Simulation summary

ZrMo2S8 (C2/m) was studied in r2SCAN+D3(BJ), where its theoretical band gap equals 0.00 eV. ZnPb4SSe4 (I4/m) was studied in HSE06 hybrid DFT, where its theoretical band gap equals 1.21 eV.